Calculated properties

Compound & System & Method & Remark & Result \\
\hline
the gas-phase abstraction Si(CH3)3(N(CH3)2) + CH3 → Si(CH2)(CH3)2(N(CH3)2) + CH4 & - & transition-state theory with Eckart tunneling on PW6B95-D3(BJ)//ωB97X-D3(BJ) & - & common logarithm of the high-pressure limiting rate coefficient in cm³ molecule⁻¹ s⁻¹ at 100 °C -17.9; common logarithm of the high-pressure limiting rate coefficient in cm³ molecule⁻¹ s⁻¹ at 200 °C -17.0; common logarithm of the high-pressure limiting rate coefficient in cm³ molecule⁻¹ s⁻¹ at 300 °C -16.4; common logarithm of the high-pressure limiting rate coefficient in cm³ molecule⁻¹ s⁻¹ at 400 °C -15.9 \\
α-cristobalite SiO$_{2}$(101) with 4.9 Q³ silanols/nm² & O atom (in C7H12HfNO; bonded to H and Hf; accepting an H bond from O, donating an H bond to O) of the adsorbed product of the step O-Hf(C5H5)(NMe2)2* + H2O → O-Hf(C5H5)(NMe2)(OH)* + HNMe2 (earlier: HfCp(NMe2)3 binds at O-H and loses NMe2 as HNMe2), surface coverage 0.61 nm⁻² & HSE06 ΔSCF on r2SCAN+rVV10 geometries & not checked against measurements; the product may have lower forms & ΔBE(O 1s) vs. gas-phase H$_{2}$O (reference O bonded to 2 H) -2.65 eV \\
TiN(111), with a full layer of O in the places of the next N, and H on one O in three & reaction OH* + EtOH → OEt* + H2O (EtOH = ethanol), 0.93 nm² cell, gas at 10 Pa & transition-state theory on optB88-vdW//r2SCAN+rVV10 & not checked against measurements & Arrhenius activation energy for desorption of the gaseous product at 250 °C 0.53 eV; log10 of the desorption rate constant of the gaseous product in s⁻¹ at 250 °C 10.7 \\
Cu (111), bare & reaction RuO4 → RuO3* + O* at a full inhibitor layer of butylphosphonic acid (bound by BuPO3H2 → PC4H10O3* + ½ H2; 5.4 per nm²), less one molecule per cell,, 1.48 nm² surface unit cell & rev-vdW-DF2//r2SCAN+rVV10 & not checked against measurements; the inhibitors move aside, over an unknown barrier; the reference layer relaxed to a lower form & final-state energy with products adsorbed, relative to reactants at infinite separation -0.50 eV \\
isolated system of one neutral zirconium atom and one neutral indium atom & lowest-energy state found, μ > 0 for In(δ+) polarity & scalar-relativistic r2SCAN & - & dipole moment with the atoms 1.3 Å apart -1.54 D; dipole moment with the atoms 1.4 Å apart -1.74 D; dipole moment with the atoms 1.5 Å apart -3.94 D; dipole moment with the atoms 1.6 Å apart -3.15 D; dipole moment with the atoms 1.8 Å apart -3.49 D; dipole moment with the atoms 2 Å apart -1.69 D \\
wurtzite Al$_{0.75}$Sc$_{0.25}$N:Zr with 18.8% cation-site substitution and 6.25% of cation sites vacant for charge compensation & cell and ions relaxed to zero stress, single Al$_{24}$Sc$_{12}$Zr$_{9}$N$_{48}$ SQS cell & DFT-PBEsol & not checked against measurements & lattice constant a 3.441 Å; c-axis length 4.597 Å \\
hydroxylated ($\bar{1}$11) surface of monoclinic ZrO$_{2}$, with 4.5 bridging OH groups per nm² & dichlorobis(cyclopentadienyl)hafnium adsorbed, 1.33 nm² surface unit cell & r2SCAN+rVV10 & not checked against measurements; includes a rearrangement of the surface & non-dissociative adsorption energy (negative if bound) -1.60 eV \\
adsorbed Co 3-mer on O-modified Ru(0001) (2×2 adlayer, θ = 1/4, hcp threefold sites) & lowest-energy isomer identified, without surface reaction & r2SCAN+rVV10 & this method missed its lab check; the program warned about an electronic state; the slab's magnetism may be an artefact; the reference is hcp Co, though this method puts fcc lower & E/atom above the bulk metal 0.88 eV \\
amorphous InGaZnO_x (In/Ga/Zn molar ratio 4/1/1) & O atom (bonded to 4 In at 2.14 to 2.21 Å), defect-free, melt-quenched sample 2 & r2SCAN with semicore states & such values missed their lab check; a learned potential made the glass & C_Q(¹⁷O) 0.94 MHz \\
amorphous InGaZnO_x (In/Ga/Zn molar ratio 5/1/6) & O atom (bonded to 1 In and 3 Zn at 1.96 to 2.22 Å), defect-free, melt-quenched sample 3 & DFT (r2SCAN) & such values missed their lab check; a learned potential made the glass & C_Q(¹⁷O) -1.28 MHz; asymmetry parameter of the nuclear quadrupole interaction 0.33 \\
MoS$_{2}$/WS$_{2}$/MoS$_{2}$ van der Waals heterostructure with the bottom-to-top stacking sequence AbA/BcB/CaC & atomic planes listed from the bottom, A/B/C for anions, layers strained to share one in-plane unit cell & rev-vdW-DF2 with spin-orbit coupling & not checked against measurements & layer-projected weight of the conduction band minimum (CBM) on layer 2 from the bottom 0.00 %; layer-projected weight of the conduction band minimum (CBM) on layer 3 from the bottom 0.00 % \\
aluminum nitride AlN & As incorporated on the N sublattice (As$_{N}$), ground-state configuration in each charge state & hybrid DFT (HSE06) & not checked against measurements & lowest eigenvalue of the elastic dipole tensor in charge state 0 (positive for lattice expansion) 22.5 eV; intermediate eigenvalue of the elastic dipole tensor in charge state 0 (positive for lattice expansion) 23.9 eV; largest principal value of the elastic dipole tensor in charge state 0 (positive for lattice expansion) 23.9 eV \\